Computed values

r2SCAN meta-GGA gives trilithium heptaphosphide in P2_12_12_1 (at 300 K) a lattice thermal conductivity (a) of 0.92 W/(m K), a lattice thermal conductivity (b) of 0.86 W/(m K) and a lattice thermal conductivity (c) of 0.78 W/(m K).
r2SCAN meta-GGA predicts that Cu2HgSiS4 in I-42m (at 300 K) has a lattice thermal conductivity (a) of 1.7 W/(m K), a lattice thermal conductivity (b) of 1.7 W/(m K) and a lattice thermal conductivity (c) of 0.96 W/(m K).
r2SCAN meta-GGA gives Cu3VSe2S2 in Cmm2 (at 300 K) a lattice thermal conductivity (a) of 8.7 W/(m K), a lattice thermal conductivity (b) of 8.4 W/(m K) and a lattice thermal conductivity (c) of 8.2 W/(m K).
r²SCAN+rVV10 predicts that Ag2MgSiTe4 in I-42m (at 300 K) has a lattice thermal conductivity (a) of 1.1 W/(m K), a lattice thermal conductivity (b) of 1.1 W/(m K) and a lattice thermal conductivity (c) of 0.72 W/(m K).
r2SCAN meta-GGA gives Ca3(SeO4)(TeO3)2 in P2_1 (at 300 K) a lattice thermal conductivity (a) of 0.56 W/(m K), a lattice thermal conductivity (b) of 1.1 W/(m K) and a lattice thermal conductivity (c) of 0.96 W/(m K).
r²SCAN+rVV10 gives SrMg2As2 in P-3m1 (at 300 K) a lattice thermal conductivity (a) of 8.9 W/(m K), a lattice thermal conductivity (b) of 8.9 W/(m K) and a lattice thermal conductivity (c) of 8.3 W/(m K).
r²SCAN+rVV10 gives Ba2BiInS5 in Cmc2_1 (at 300 K) a lattice thermal conductivity (a) of 2.8 W/(m K), a lattice thermal conductivity (b) of 1.0 W/(m K) and a lattice thermal conductivity (c) of 1.2 W/(m K).
r²SCAN+U gives La2FeAlO6 in R-3 (at 300 K) a lattice thermal conductivity of 3.6 W/(m K), an isotopically pure lattice thermal conductivity of 3.6 W/(m K), a lattice thermal conductivity in 100 nm grains of 3.2 W/(m K), a lattice thermal diffusivity of 1.3 mm²/s, an isochoric heat capacity of 2.81 MJ/(m³ K) and a heat capacity weighted anharmonic linewidth percent of frequency of 3.0.
r2SCAN meta-GGA predicts that Gd2OS2 in P2_1/c (at 300 K) has a lattice thermal conductivity (a) of 3.2 W/(m K), a lattice thermal conductivity (b) of 4.1 W/(m K) and a lattice thermal conductivity (c) of 3.5 W/(m K).
r2SCAN meta-GGA gives BaCa4Cu2N4 in P4/ncc (at 300 K) a lattice thermal conductivity (a) of 3.5 W/(m K), a lattice thermal conductivity (b) of 3.5 W/(m K) and a lattice thermal conductivity (c) of 4.6 W/(m K).
r2SCAN meta-GGA predicts that Sr3CaSn4O12 in Pm (at 600 K) has a lattice thermal conductivity of 2.5 W/(m K), an isotopically pure lattice thermal conductivity of 2.5 W/(m K), a lattice thermal conductivity in 100 nm grains of 2.2 W/(m K), a lattice thermal diffusivity of 0.85 mm²/s, an isochoric heat capacity of 2.98 MJ/(m³ K) and a heat capacity weighted anharmonic linewidth percent of frequency of 6.2.
r²SCAN+rVV10 gives Sb2AsSe2 in C2/m (at 600 K) a lattice thermal conductivity of 0.92 W/(m K), an isotopically pure lattice thermal conductivity of 0.92 W/(m K), a lattice thermal conductivity in 100 nm grains of 0.77 W/(m K), a lattice thermal diffusivity of 0.60 mm²/s, an isochoric heat capacity of 1.54 MJ/(m³ K) and a heat capacity weighted anharmonic linewidth percent of frequency of 7.9.
r2SCAN meta-GGA predicts that Ca3ZnON2 in P4/mmm (at 600 K) has a lattice thermal conductivity of 4.5 W/(m K), an isotopically pure lattice thermal conductivity of 4.6 W/(m K), a lattice thermal conductivity in 100 nm grains of 3.5 W/(m K), a lattice thermal diffusivity of 1.7 mm²/s, an isochoric heat capacity of 2.58 MJ/(m³ K) and a heat capacity weighted anharmonic linewidth percent of frequency of 4.2.
r2SCAN meta-GGA gives YGaTeO6 in P-31c (at 600 K) a lattice thermal conductivity of 5.3 W/(m K), an isotopically pure lattice thermal conductivity of 5.3 W/(m K), a lattice thermal conductivity in 100 nm grains of 4.0 W/(m K), a lattice thermal diffusivity of 1.7 mm²/s, an isochoric heat capacity of 3.10 MJ/(m³ K) and a heat capacity weighted anharmonic linewidth percent of frequency of 2.7.
r2SCAN meta-GGA predicts that Al5P3Se3 in Pmm2 (at 300 K) has a lattice thermal conductivity (a) of 25 W/(m K), a lattice thermal conductivity (b) of 10 W/(m K) and a lattice thermal conductivity (c) of 12 W/(m K).
r2SCAN meta-GGA gives LaAu2O4 in C2/c (at 600 K) a lattice thermal conductivity (a) of 4.0 W/(m K), a lattice thermal conductivity (b) of 4.1 W/(m K) and a lattice thermal conductivity (c) of 4.0 W/(m K).
r2SCAN meta-GGA gives Ga3VO7 in R3m (at 300 K) a lattice thermal conductivity (a) of 4.1 W/(m K), a lattice thermal conductivity (b) of 4.1 W/(m K) and a lattice thermal conductivity (c) of 4.0 W/(m K).
r²SCAN+U predicts that CrSnO2 in P6_3/mmc (at 300 K) (remark: metallic, and in good metals electrons carry most of the heat; the lattice part leaves out scattering by electrons, so may be too high) has a lattice thermal conductivity (a) of 32 W/(m K), a lattice thermal conductivity (b) of 32 W/(m K) and a lattice thermal conductivity (c) of 15 W/(m K).
r2SCAN meta-GGA gives La3AlO6 in Cmc2_1 (at 300 K) a lattice thermal conductivity (a) of 2.9 W/(m K), a lattice thermal conductivity (b) of 2.3 W/(m K) and a lattice thermal conductivity (c) of 4.1 W/(m K).
r2SCAN meta-GGA gives SrP8N14 in Cmcm (at 600 K) a lattice thermal conductivity (a) of 11 W/(m K), a lattice thermal conductivity (b) of 13 W/(m K) and a lattice thermal conductivity (c) of 2.9 W/(m K).
r2SCAN meta-GGA gives Sr2CaTeO6 in P2_1/c (at 600 K) a lattice thermal conductivity (a) of 1.5 W/(m K), a lattice thermal conductivity (b) of 1.4 W/(m K) and a lattice thermal conductivity (c) of 1.6 W/(m K).
r2SCAN meta-GGA predicts that CaCu(AsO4)(OH) in P212121 (at 600 K) has a lattice thermal conductivity of 1.8 W/(m K), an isotopically pure lattice thermal conductivity of 1.8 W/(m K), a lattice thermal conductivity in 100 nm grains of 1.6 W/(m K), a lattice thermal diffusivity of 0.54 mm²/s, an isochoric heat capacity of 3.25 MJ/(m³ K) and a heat capacity weighted anharmonic linewidth percent of frequency of 6.9.
r2SCAN meta-GGA gives zincblende indium(III) nitride (at 300 K) a lattice thermal conductivity of 120 W/(m K), an isotopically pure lattice thermal conductivity of 120 W/(m K), a lattice thermal conductivity in 100 nm grains of 39 W/(m K), a lattice thermal diffusivity of 58 mm²/s, an isochoric heat capacity of 2.07 MJ/(m³ K) and a heat capacity weighted anharmonic linewidth percent of frequency of 0.21. When InN (wurtzite, P63mc) is measured, the thermal conductivity is 1 W/(cm K) (300 K).
r2SCAN meta-GGA gives Sr2PdIrO6 in C2/m (at 300 K) a lattice thermal conductivity (a) of 4.8 W/(m K), a lattice thermal conductivity (b) of 6.0 W/(m K) and a lattice thermal conductivity (c) of 8.0 W/(m K).
r2SCAN meta-GGA predicts that L10 MnPd in P4/mmm (at 600 K) (remark: metallic, and in good metals electrons carry most of the heat; by PBEsol, their part is 61 W/(m K) at 300 K; the lattice part leaves out scattering by electrons, so may be too high) has a lattice thermal conductivity (a) of 6.1 W/(m K), a lattice thermal conductivity (b) of 6.1 W/(m K) and a lattice thermal conductivity (c) of 5.3 W/(m K).
r2SCAN meta-GGA predicts that La2N2Se in C2/c (at 600 K) has a lattice thermal conductivity of 1.6 W/(m K), an isotopically pure lattice thermal conductivity of 1.6 W/(m K), a lattice thermal conductivity in 100 nm grains of 1.4 W/(m K), a lattice thermal diffusivity of 0.83 mm²/s, an isochoric heat capacity of 1.95 MJ/(m³ K) and a heat capacity weighted anharmonic linewidth percent of frequency of 4.9.
r²SCAN+U predicts that Rb2MnO3 in Cmcm (at 300 K) has a lattice thermal conductivity of 2.1 W/(m K), an isotopically pure lattice thermal conductivity of 2.1 W/(m K), a lattice thermal conductivity in 100 nm grains of 1.9 W/(m K), a lattice thermal diffusivity of 1.0 mm²/s, an isochoric heat capacity of 2.06 MJ/(m³ K) and a heat capacity weighted anharmonic linewidth percent of frequency of 4.7.
r2SCAN meta-GGA predicts that Ti3O in P-31c (at 600 K) (remark: metallic, and in good metals electrons carry most of the heat; by PBEsol, their part is 5.8 W/(m K) at 300 K; the lattice part leaves out scattering by electrons, so may be too high) has a lattice thermal conductivity of 8.5 W/(m K), an isotopically pure lattice thermal conductivity of 8.7 W/(m K), a lattice thermal conductivity in 100 nm grains of 6.6 W/(m K), a lattice thermal diffusivity of 2.9 mm²/s, an isochoric heat capacity of 2.93 MJ/(m³ K) and a heat capacity weighted anharmonic linewidth percent of frequency of 1.5.
r2SCAN meta-GGA predicts that t-aluminum trifluoride (at 300 K) has a lattice thermal conductivity (a) of 4.6 W/(m K), a lattice thermal conductivity (b) of 4.6 W/(m K) and a lattice thermal conductivity (c) of 4.5 W/(m K). In experiments on AlF3 (phase not stated), the thermal conductivity is 0.31 W/(m K) (cross-plane, 0.194-0.544 um film on sapphire).
r2SCAN meta-GGA predicts that ZnInRhO4 in Imma (at 600 K) has a lattice thermal conductivity of 9.7 W/(m K), an isotopically pure lattice thermal conductivity of 9.8 W/(m K), a lattice thermal conductivity in 100 nm grains of 5.8 W/(m K), a lattice thermal diffusivity of 3.0 mm²/s, an isochoric heat capacity of 3.26 MJ/(m³ K) and a heat capacity weighted anharmonic linewidth percent of frequency of 2.0.
r2SCAN meta-GGA gives ZnBeSe2 in P3m1 (at 300 K) a lattice thermal conductivity (a) of 24 W/(m K), a lattice thermal conductivity (b) of 24 W/(m K) and a lattice thermal conductivity (c) of 18 W/(m K).
r2SCAN meta-GGA gives Ca2Zr7O16 in R-3 (at 600 K) a lattice thermal conductivity (a) of 2.8 W/(m K), a lattice thermal conductivity (b) of 2.8 W/(m K) and a lattice thermal conductivity (c) of 2.7 W/(m K).